Calculated properties

## regular Ga-O bond near the interface of SiO2 on the polar faces of GaN, 0.0 Å into the GaN from interface 1, the Ga face, (0001), of GaN against SiO2, total charge 0, reaction: Ga-O + H2O → Ga-OH + H-O
DFT-r2SCAN results
remark: one path at one site in one model; the end is hardly a minimum; not checked against measurements
final-state energy relative to the isolated neutral site and gas-phase H2O: -1.36 eV